First-principles data

formula	system	method	remark	result
hydroxylated (101) face of α-cristobalite SiO<sub>2</sub> with 4.9 OH nm⁻² present as single silanols	band of the antisymmetric N-H stretch of weakly hydrogen-bonded NH2 bonded to N (one mode per cell) at the reacting site after the step O-MoCl4* + N2H4 → O-MoCl3(NHNH2)* + HCl (earlier: MoCl5 binds at O-H and loses Cl as HCl), supercell cross-section 1.6 nm²	DFT-PBEsol	the product may have lower forms	mean length of the stretching bonds 1.024 Å
hydroxyl-terminated α-Al<sub>2</sub>O<sub>3</sub>(0001) (15.3 μ-OH/nm²)	band of the O-H stretch of weakly hydrogen-bonded OH bonded to two Al (the higher in wavenumber of 2 such; one mode per cell) at the reacting site before the step O-H* + O-SiMe2(NMe2)* → (O)2SiMe2* + HNMe2 (earlier: SiMe2(NMe2)2 binds at O-H and loses NMe2 as HNMe2), supercell cross-section 1.4 nm²	DFT-PBEsol	-	mean length of the stretching bonds 0.967 Å
Si(100)-(2×1), with one OH and one H on each dimer, and every OH on the same side of the row	band of the Si-O stretch of OH bonded to Hf and Si (one mode per cell) at the reacting site before the step O-H* + O-HfCl3* → (O)2HfCl2* + HCl (earlier: HfCl4 binds at O-H and loses Cl as HCl), 1.2 nm² cell	DFT-PBEsol	-	mean length of the stretching bonds 1.731 Å
pristine Mo(110)	band of the Mo-C stretch of CH3 bonded to Mo and Si (mixed with the skeletal bend at Si bonded to three C and three Mo; one mode per cell) at the reacting site before the step F* + SiMe3* → SiMe3F (earlier: SiMe3F dissociates at its bond to F), supercell cross-section 1.1 nm²	DFT-PBEsol	-	mean length of the stretching bonds 2.554 Å
TiN(111) terminated by a full monolayer of NH on the next-layer N sites	band of the Mo-N stretch of N bonded to Mo and three Ti (mixed with the symmetric Ti-N stretch of N bonded to Mo and three Ti; one mode per cell) at the reacting site after the step N-H* + MoO2Cl2 → N-MoO2Cl* + HCl, supercell cross-section 0.9 nm²	rev-vdW-DF2	an idealized termination; the product may have lower forms	mean length of the stretching bonds 1.871 Å
hydroxylated monoclinic HfO2(-111), with 2.3 terminal OH and 2.3 bridging OH per nm²	band of the antisymmetric Hf-O stretch of O bonded to two Hf (one mode per cell) at the reacting site before the step (O)2HfCl2* + H2O → (O)2HfCl(OH)* + HCl (earlier: HfCl4 binds at O-H and loses Cl as HCl, then the grafted group loses Cl as HCl to another O-H), 1.3 nm² cell	DFT-PBEsol	-	mean length of the stretching bonds 1.920 Å
amorphous InGaZnO<sub>4</sub> with 6.9 OH/nm²	band of the Si-O stretch of O bonded to Ga and Si (mixed with the Ga-O stretch of O bonded to Ga and Si; one mode per cell) at the reacting site after the step O-H* + SiH3(NiPr2) → O-SiH3* + HNiPr2, supercell cross-section 1.2 nm²	DFT-PBEsol	one small patch, and a learned potential made the glass; the product may have lower forms	mean length of the stretching bonds 1.632 Å
bare Rh(111)	band of the O-H stretch of OH bonded to three Rh (one mode per cell) at the reacting site after the step H2O → OH* + H* (H2O dissociates at a bond to H), 1.0 nm² cell	r²SCAN+rVV10	the product may have lower forms	mean length of the stretching bonds 0.964 Å; Cartesian force constant between the bond's two atoms (along the bond) 48.8 eV/Å²
β-Si3N4(0001) with 6.0 NH2 and 6.0 NH per nm²	band of the N-H stretch of weakly hydrogen-bonded NH bonded to two Si (3 modes per cell) at the reacting site before the step N-H* + HfI4 → N-HfI3* + HI, 1.5 nm² cell	r²SCAN+rVV10	-	mean length of the stretching bonds 1.021 Å; Cartesian force constant between the bond's two atoms (along the bond) 38.1 eV/Å²; hydrogen-bond length from H to N 2.24 Å